compound	space group	case	theory	remark	result
Si(100) (2×1) reconstructed surface with every dimer atom capped by one Cl	-	aniline adsorbed, 1.18 nm² supercell	r2SCAN+rVV10	not checked against measurements	molecular adsorption energy (negative if bound) -0.39 eV
reaction GeI<sub>3</sub>(g) + e⁻ → GeI<sub>2</sub>⁺(g) + I⁻(g) + e⁻	-	-	CCSD(T)//ωB97X-D3(BJ)	not checked against measurements	thermochemical threshold energy at 0 K 6.98 eV
a-In–Ga–Zn–O with cation ratio In:Ga:Zn = 1:3:2	-	O atom (neighbours Ga at 1.86 Å (which has 4 O), Zn at 1.89 Å (3 O), Ga at 1.99 Å (5 O); 2.43 Å from the defect) at interstitial H (charge 0; as H on metal; nearest metals Zn at 1.7 Å, Zn at 1.9 Å, Zn at 2.7 Å, In at 2.8 Å and Zn at 2.8 Å)	HSE06 on r2SCAN geometries	a learned potential made the glass; this form is never the stable one in HSE06	isotropic ¹⁷O hyperfine coupling -20.0 MHz; principal ¹⁷O hyperfine value (smallest in size) -3.4 MHz; principal ¹⁷O hyperfine value (middle in size) -3.6 MHz; principal ¹⁷O hyperfine value (largest in size) -52.9 MHz
a-In–Ga–Zn–O with cation ratio In:Ga:Zn = 3:1:1	-	O atom (bonded to 2 In, 1 Ga and 1 Zn; 3.16 Å from the defect) at interstitial H (charge +1; as a hydroxyl; nearest metals Zn at 2.4 Å, In at 2.6 Å, Ga at 2.7 Å, In at 3.1 Å and In at 3.1 Å)	r2SCAN	such values missed their lab check; a learned potential made the glass	quadrupole coupling C_Q of ¹⁷O -2.52 MHz; field-gradient asymmetry η 0.52
the gas-phase reaction Mo(NtBu)2Cl2 → Mo(NtBu)2Cl + Cl	-	-	a collision-limit estimate on ωB97M-V//PBE0-D3(BJ)	not checked against measurements	log10 of an upper bound on the high-pressure rate constant in s⁻¹ (200 °C) -26.5; log10 of an upper bound on the high-pressure rate constant in s⁻¹ (300 °C) -18.7; log10 of an upper bound on the high-pressure rate constant in s⁻¹ (400 °C) -13.3
perovskite SrTiO<sub>3</sub> with 4 Sr replaced by Ba in a supercell of 8 formula units	-	one quasi-random cell, (001) film clamped to the lattice of SrMoO3, space group Cc	LDA	not checked against measurements; for one orientation of the dopants	strain energy relative to the stress-free cell 1.7 meV per formula unit; mean in-plane stress (positive if tensile) 1.1 GPa; imposed biaxial strain (positive if tensile) 0.46 %
molybdenum disilicide	I4/mmm	interstitial Ni (Ni<sub>i</sub>) diffusion	optB86b-vdW on r2SCAN geometries	not checked against measurements	migration barrier (within the (001) plane) 3.48 eV; upper bound on the migration barrier (in all three dimensions) 3.71 eV
gaseous Sn(allyl)Cl3	-	name: (allyl)trichlorotin	ωB97X-D3(BJ)	-	zero-point energy 2.031 eV